Simulation summary

[r2SCAN with hybrid band edges] Si0.8B0.2O1.9 on GaN (remark: a learned potential made the glass; this method failed a lab check: barrier for electrons): CBO (Si0.8B0.2O1.9 relative to GaN) = 4.207 eV
[r2SCAN+rVV10 with HSE06 band edges] Zn(0001) on Ta3N5(110) (pseudobrookite structure): n-SBH = 0.28 eV
[r2SCAN with HSE06 band edges] ScP/4H-SiC (000-1) contact (remark: this method failed its lab check): n-SBH = 2.08 eV, p-SBH = 1.06 eV
[r2SCAN+rVV10 with HSE06 band edges] film of Cd (0001) on AgAlS2 (110) (remark: this method failed a lab check: a barrier's change between two metals on one substrate): n-SBH = 1.28 eV, p-SBH = 1.92 eV
[r2SCAN with HSE06 band edges] HfW2/AlP (110) contact (remark: this method failed its lab check): n-SBH = 0.58 eV, p-SBH = 1.68 eV
[r2SCAN+rVV10 with HSE06 band edges] Ag (001) coating on GaN (10−10) (wurtzite structure): n-SBH = 1.41 eV [measured: Ag on GaN: Schottky barrier for electrons = 0.95 eV ((0001) face, laterally homogeneous, image-force corrected, I/V)]
[r2SCAN+rVV10 with HSE06 band edges] film of Hf (10-11) on ZnTe (110) (remark: this method failed a lab check: a barrier's change between two metals on one substrate): n-SBH = 0.78 eV, p-SBH = 1.26 eV
[r2SCAN+rVV10 with HSE06 band edges] film of Ir (100) on BaSrTi2O6 (110) [perovskite (100)] (remark: this method failed a lab check: a barrier's change between two metals on one substrate): n-SBH = 0.53 eV, p-SBH = 2.78 eV
[r2SCAN with HSE06 band edges] MoIr on diamond(001) (remark: this method failed its lab check): n-SBH = 4.39 eV, p-SBH = 0.90 eV
[r2SCAN+rVV10 with HSE06 band edges] Im-3m Li(100) on P-3m1 Ge2As2Te5(0001) (remark: this method failed a lab check: a barrier's change between two metals on one substrate): n-SBH = 0.10 eV, p-SBH = 0.35 eV
[r2SCAN with HSE06 band edges] Ni2In/ZnO (000-1) contact (remark: this method failed its lab check): n-SBH = -0.01 eV, p-SBH = 2.51 eV
[r2SCAN] C54-TiSi2(010)//Si(001) interface, Sb on Si site, incorporated dose: 1.35x10^14 at/cm2 (remark: an idealized interface; this method failed its lab check): Schottky barrier height for electrons = 0.17 eV, φB,p = 0.61 eV
[r2SCAN+rVV10 with HSE06 band edges] film of W2C (101) on AlSb (110) (remark: this method failed a lab check: a barrier's change between two metals on one substrate): n-SBH = 0.72 eV, p-SBH = 0.84 eV
[r2SCAN with HSE06 band edges] LaB6/Si (001) contact (remark: this method failed its lab check): n-SBH = 0.45 eV, p-SBH = 0.67 eV
[r2SCAN+rVV10 with HSE06 band edges] Cu(111) on K-ended KMgF3(001) (cubic perovskite structure): n-SBH = 5.63 eV
[r2SCAN+rVV10 with HSE06 band edges] Ir (001) coating on TiO2 (101) (anatase structure): n-SBH = 0.44 eV